{"compound": "As1 Ca4 O1 P1", "space_group": "I4mm", "method": "M05-2X", "calculated E_gap [eV]": 4.27}